crystal & space group & method & result \\
\hline
Ga₆P₅As & #5 & PBE & lowest ω_opt(Γ) (< 0 if imaginary) 89.66 cm⁻¹ \\
CoPtNiAl₃ & #12 & MACE-MPA-0 (machine-learned potential) & lowest ω_opt(Γ) (< 0 if imaginary) 71.07 cm⁻¹ \\
TiNbMo2 & Imm2 & PBE & lowest ω_opt(Γ) (< 0 if imaginary) 169.2 cm⁻¹ \\
SiCO₄ & #20 & PBE & lowest ω_opt(Γ) (< 0 if imaginary) 99.06 cm⁻¹ \\
IrPtGe₂ & #26 & PET-MAD-S 1.6 (machine-learned potential) & lowest ω_opt(Γ) (< 0 if imaginary) 49.49 cm⁻¹ \\
InGaSSe & #160 & PET-OMAD-S+D3(BJ) (machine-learned potential) & lowest ω_opt(Γ) (< 0 if imaginary) 43.24 cm⁻¹ \\
Zr₃Ta₂C₅ & #166 & PBE & lowest ω_opt(Γ) (< 0 if imaginary) 81.53 cm⁻¹ \\
Hf₃ZrN₄ & #44 & MACE-MPA-0 (machine-learned potential) & lowest ω_opt(Γ) (< 0 if imaginary) 115.5 cm⁻¹ \\
CaMgTe₂ & #156 & PBEsol & lowest ω_opt(Γ) (< 0 if imaginary) 27.03 cm⁻¹; one-third of the trace of the high-frequency dielectric tensor 5.006; zero-frequency electronic refractive index (directional average) 2.237; signed birefringence (nε − nω) -0.009 \\
Mg4GaBi & R-3m & PET-MAD-S 1.6 (machine-learned potential) & lowest ω_opt(Γ) (< 0 if imaginary) 63.15 cm⁻¹ \\
Mg₃Zn₂O₅ & #12 & SevenNet-l3i5 (machine-learned potential) & lowest ω_opt(Γ) (< 0 if imaginary) 129.6 cm⁻¹ \\
YScInN₃ & #107 & SevenNet-0 (machine-learned potential) & lowest ω_opt(Γ) (< 0 if imaginary) 115.7 cm⁻¹ \\
CoCuAl & #107 & PBE & lowest ω_opt(Γ) (< 0 if imaginary) 196.5 cm⁻¹ \\
Co₃Pd & #44 & SevenNet-l3i5 (machine-learned potential) & lowest ω_opt(Γ) (< 0 if imaginary) 24.53 cm⁻¹ \\
SnGeSe₄ & #12 & MACE-MPA-0+D3(BJ) (machine-learned potential) & lowest ω_opt(Γ) (< 0 if imaginary) 53.39 cm⁻¹ \\
CsRbCu₂O₄ & #38 & PBEsol & lowest ω_opt(Γ) (< 0 if imaginary) 59.91 cm⁻¹ \\
Na₂ZnGeO₄ & #12 & SevenNet-l3i5 (machine-learned potential) & lowest ω_opt(Γ) (< 0 if imaginary) 139.0 cm⁻¹ \\
SrCaSbI & #123 & PBEsol & lowest ω_opt(Γ) (< 0 if imaginary) 41.89 cm⁻¹ \\
CuAlTe₂ & #166 & SevenNet-l3i5 (machine-learned potential) & lowest ω_opt(Γ) (< 0 if imaginary) 41.77 cm⁻¹ \\
FeSeS & Pmn21 & PBEsol & lowest ω_opt(Γ) (< 0 if imaginary) 164.2 cm⁻¹ \\
WMoN₂ & #156 & PBEsol & lowest ω_opt(Γ) (< 0 if imaginary) 92.73 cm⁻¹ \\
Hf₂TiC₃ & #139 & PBEsol & lowest ω_opt(Γ) (< 0 if imaginary) 137.0 cm⁻¹ \\
Si₅C₃Ge₂ & #5 & PET-MAD-S 1.6 (machine-learned potential) & lowest ω_opt(Γ) (< 0 if imaginary) 182.4 cm⁻¹ \\
Ta2NbGe3Si3 & C2 & MACE-MPA-0 (machine-learned potential) & lowest ω_opt(Γ) (< 0 if imaginary) 111.3 cm⁻¹ \\
Li₂TaNbO₆ & #38 & MACE-MPA-0 (machine-learned potential) & lowest ω_opt(Γ) (< 0 if imaginary) 60.48 cm⁻¹ \\
SrCa₃O₄ & #166 & PBEsol & lowest ω_opt(Γ) (< 0 if imaginary) 102.1 cm⁻¹ \\
WMo3C4 & Imm2 & PBEsol & lowest ω_opt(Γ) (< 0 if imaginary) 198.4 cm⁻¹ \\
GaAlS3 & Cm & PBEsol & lowest ω_opt(Γ) (< 0 if imaginary) 73.15 cm⁻¹ \\
In2Ga2As3Sb & Cm & PET-OMAD-S (machine-learned potential) & lowest ω_opt(Γ) (< 0 if imaginary) 34.52 cm⁻¹ \\
BiSbSeTe2 & R3m & SevenNet-0+D3(BJ) (machine-learned potential) & lowest ω_opt(Γ) (< 0 if imaginary) 38.96 cm⁻¹ \\
CrNb₂CN₂ & #44 & SevenNet-0 (machine-learned potential) & lowest ω_opt(Γ) (< 0 if imaginary) 69.23 cm⁻¹ \\
PtAu₂Cu₉ & #164 & EAM (force field) & lowest ω_opt(Γ) (< 0 if imaginary) 56.36 cm⁻¹ \\